Calculated properties

Task: estimate the a tunnelling model on r²SCAN (VASP, relaxed) result for an amorphous Ni0.50Si0.50 contact on Si (sample 3) with C in place of the Si atom at site 1 in the film (adjacent to 1 Ni and 3 Si).
Answer: log10 of the contact resistivity in Ω cm² -8.81

Q: What does HSE06 hybrid DFT give for one hydrogen atom moving along the Si⁰–Si⁺¹–O pathway (entry 16, with a 2.34 Å Si–Si bond and a 139° Si–O–Si angle) at the model A interface between (001) silicon and SiO2 in a system of charge +1?
A: The formation energy relative to the atom in crystalline Si and a host with the same charge is -1.13 eV, the energy change in the hop is -0.421 eV and the migration barrier is 1.41 eV.

Q: What does PET-MAD (a learned potential) give for S hopping along Ge(for Si²⁺)-Te(for O)-Si³⁺ at a Si(111)/SiO2 interface, model C (across 45: Si-O-Si 164°)?
A: The energy change in the hop is 0.107 eV and the migration barrier is 0.219 eV.

Task: estimate the r²SCAN (VASP, unrelaxed) result for the Ga_Si defect coordinated to 1 Ge and 3 Si at site 1 in plane 4 of Si0.5Ge0.5/a-Ti0.33(Si,Ge)0.67 junction sample 2.
Answer: segregation energy from the bulk 0.184 eV and shift of the electron barrier 0.627 eV

Task: estimate the r²SCAN (our DFT code, unrelaxed) result for substitutional P on Si site 4 (1 Ni and 4 Si neighbors) in layer 2 of the a-Ni0.50Si0.50/Si interface (sample 2).
Answer: segregation energy from the bulk -0.504 eV and shift of the electron barrier -0.394 eV

Task: estimate the PET-MAD (a learned potential) result for the Si⁰→Si¹⁺→O hop of arsenic at the (111)-oriented Si/SiO2 interface (structural model A, entry no. 5, Si–Si = 2.38 Å, Si–O–Si = 124°) with +0.4% applied strain.
Answer: formation energy relative to the atom in crystalline Si 2.45 eV and energy change in the hop -1.21 eV

Q: What does PET-MAD (a learned potential, unrelaxed) give for As for Ge in plane 4 (site 4, with 2 Ge and 2 Si as neighbours) at a contact of amorphous Ti0.50(Si,Ge)0.50 on Si0.5Ge0.5, sample 1?
A: The segregation energy from the bulk is 0.0776 eV.

Q: What does PET-MAD (a learned potential) give for Ge migration along Si³⁺–NH–Ge (NH substituting for O and Ge for Si⁴⁺) in model C of the Si(110)/SiO2 interface under -2.5% strain (crossing 3, Si–O–Si angle 130°)?
A: The formation energy relative to the atom in crystalline Si is 4.31 eV and the energy change in the hop is -1.51 eV.